First-principles data

We ran r2SCAN+rVV10 on NaCu2VSe4 (Ama2) and found that its volumetric mass density is 4.65 g/cm^3, its E_compound − E_competing phases is 32 meV per atom and its E_coh is 3.83 eV per atom.
When UScAl4 (F-43m) is calculated with DFT (PBE), the volumetric mass density is 5.64 g/cm^3, the E_compound − E_competing phases is 132 meV per atom, the E_coh is 4.24 eV per atom and the electronic density of states at the Fermi level N(EF) is 1.38 per eV per atom.
When RbTaCl6 (C2/c) is calculated with rev-vdW-DF2, the volumetric mass density is 3.67 g/cm^3 and the E_compound − E_competing phases is -73 meV per atom.
When Cs2MnGeCl6 (Fm-3m) is calculated with r2SCAN meta-GGA, the volumetric mass density is 3.58 g/cm^3, the E_compound − E_competing phases is 31 meV per atom and the E_coh is 3.35 eV per atom.
We ran DFT (PBE) on Ba4Al2O7 (R-3m) and found that its volumetric mass density is 4.33 g/cm^3 and its E_coh is 5.41 eV per atom.
When LiCuCoF6 (Pc) is calculated with r2SCAN+U, the volumetric mass density is 3.25 g/cm^3 and the E_compound − E_competing phases is 100 meV per atom.
When InPaF6 (P42/m) is calculated with r2SCAN meta-GGA, the volumetric mass density is 5.42 g/cm^3 and the E_coh is 5.27 eV per atom.
We ran DFT (PBE) on Fe4Rh5Sb (C2/m) and found that its volumetric mass density is 10.05 g/cm^3, its E_compound − E_competing phases is 53 meV per atom, its E_coh is 5.19 eV per atom and its electronic density of states at the Fermi level N(EF) is 1.01 per eV per atom.
We ran r2SCAN+rVV10 on Rb2PdSe2 (Immm) and found that its volumetric mass density is 5.02 g/cm^3, its E_compound − E_competing phases is -53 meV per atom and its E_coh is 3.35 eV per atom.
We ran DFT-LDA on Mg6Zr4As5Se5 (P-3m1) and found that its volumetric mass density is 5.43 g/cm^3 and its electronic density of states at the Fermi level N(EF) is 0.29 per eV per atom.
We ran r2SCAN+rVV10 on HgPtSe3 (P-31c) and found that its volumetric mass density is 9.10 g/cm^3, its E_compound − E_competing phases is 58 meV per atom and its E_coh is 3.30 eV per atom.
When SrPb3 (I4/mmm) is calculated with DFT-LDA, the volumetric mass density is 10.04 g/cm^3 and the electronic density of states at the Fermi level N(EF) is 0.54 per eV per atom.
When Nb4WSi3 (I4/mcm) is calculated with DFT (PBE), the volumetric mass density is 8.41 g/cm^3, the E_compound − E_competing phases is -13 meV per atom, the E_coh is 6.85 eV per atom and the electronic density of states at the Fermi level N(EF) is 0.71 per eV per atom.
When BaPtSb (P-6m2) is calculated with r2SCAN meta-GGA, the volumetric mass density is 8.42 g/cm^3, the E_compound − E_competing phases is -64 meV per atom, the E_coh is 4.50 eV per atom and the electronic density of states at the Fermi level N(EF) is 0.62 per eV per atom.
When K2FeGaO4 (I-4) is calculated with r2SCAN+rVV10, the volumetric mass density is 3.67 g/cm^3, the E_compound − E_competing phases is 36 meV per atom and the E_coh is 4.57 eV per atom.
When KVTe2 (P21/m) is calculated with DFT (PBE), the volumetric mass density is 4.84 g/cm^3 and the E_coh is 3.37 eV per atom.